First-principles data

[rVV10] MoTe4Br (P-1): computed bandgap energy = 0.71 eV